DFT results

1. SrCu3O4 (Cmmm, #65), at 300 K: DFT-r2SCAN frequency below which phonons contribute 50% of κ_L 72 cm⁻¹, frequency below which phonons contribute 90% of κ_L 247 cm⁻¹
2. SrCa3F8 (Pm-3m, #221), at 600 K: DFT-r2SCAN frequency ω at which the normalized cumulative κ_L of 100 nm grains reaches 50% 93 cm⁻¹, frequency ω at which the normalized cumulative κ_L of 100 nm grains reaches 90% 263 cm⁻¹
3. ilmenite-type MgMnO3: r2SCAN+U magnetic moment 0.6 Bohr magnetons per atom
4. Ba2SrSb2 (P-3m1, #164): r2SCAN+rVV10 average on-site IFC (Ba) 60 N/m, average on-site IFC (Sr) 35 N/m, average on-site IFC (Sb) 64 N/m
5. WMoSe3S (P-6m2, #187): DFT-r2SCAN ordinary index of refraction n_o (E ⊥ c) 3.869, refractive index n_c (E ∥ c) 2.506
6. In(SeO3)F (P2_1/m, #11): DFT-r2SCAN convex hull distance ΔE_hull 10 meV atom⁻¹, cohesive energy of the solid 3.94 eV atom⁻¹, mass density 4.80 g/cm3
7. CoSeO4·5H2O (P-1, #2): r2SCAN+U+rVV10 and HSE06 static dielectric constant 5
8. La3YV4O16 (C222, #21): DFT-HSE06 optical permittivity ε_opt 3.73, RI 1.93, birefringence magnitude 0.192, below-bandgap Fresnel reflectance 0.101, optical polarizability 40.2 Å³ per formula unit
9. Sr2MnSbO6 (I4/m, #87): r2SCAN+U (remark: without LO-TO splitting) highest-frequency Γ mode without LO–TO splitting 757 cm⁻¹
10. HfSe2 (R-3m, #166): HSE06 + spin-orbit coupling intrinsic carrier density at 600 K 1.8e+16 cm^-3, intrinsic carrier density at 900 K 5.5e+17 cm^-3
11. Te2Se (R3m, #160): r2SCAN and r2SCAN+rVV10 (remark: signs depend on the cell's orientation) r22 -9.79 pm/V, r33 -9.76 pm/V, r51 2.61 pm/V, r13 -0.86 pm/V
12. SbPO4 (P21/m), holes: HSE06 + spin-orbit coupling thermopower S with 1e+18 carriers/cm³ at 900 K 725 μV/K, thermopower S with 1e+19 carriers/cm³ at 900 K 527 μV/K, thermopower S with 1e+20 carriers/cm³ at 900 K 332 μV/K, thermopower S with 1e+21 carriers/cm³ at 900 K 161 μV/K
13. GdTa7O19 (P-6c2, #188): r2SCAN and HSE06 C11 273 GPa, C12 238 GPa, C13 101 GPa, C33 401 GPa, C44 78.5 GPa
14. AgBS2 (I-42d, #122): DFT-r2SCAN highest polar LO phonon frequency 681 cm⁻¹
15. AcBr3 (P63/m): r2SCAN+rVV10 vibrational contribution to the free energy at 50 K 17 meV atom⁻¹, vibrational contribution to the free energy at 100 K 10 meV atom⁻¹, vibrational contribution to the free energy at 200 K -19 meV atom⁻¹, vibrational contribution to the free energy at 298 K -60 meV atom⁻¹, vibrational contribution to the free energy at 600 K -231 meV atom⁻¹, vibrational contribution to the free energy at 1000 K -518 meV atom⁻¹
16. GaNb3O9 (Pmc2_1, #26), negative charge carriers (e⁻): HSE06 + spin-orbit coupling thermopower S with 1e+18 carriers/cm³ at 900 K -746 μV/K, thermopower S with 1e+19 carriers/cm³ at 900 K -547 μV/K, thermopower S with 1e+20 carriers/cm³ at 900 K -350 μV/K, thermopower S with 1e+21 carriers/cm³ at 900 K -157 μV/K